Computed values

HISS predicts that an O dangling bond (backed by one Al) with added H near the interface of amorphous Al2O3 on monolayer WSe2 (depth in a-Al$_{2}$O$_{3}$ = 1.0 Å, relative to interface 2) (remark: one site in one model; shallow levels aren't counted; a lower structure may be missing) has a stable charge state q for all Fermi levels in the gap of the WSe$_{2}$ monolayer of 0.00 e.

TASK gives V_O with NH added near the interface between amorphous HfO$_{2}$ and monolayer WSe$_{2}$ (depth in a-HfO$_{2}$ = 2.0 Å, relative to interface 1) (remark: one site in one model; shallow levels aren't counted) a stable charge state q for all Fermi levels in the gap of the WSe$_{2}$ monolayer of 0.00 e.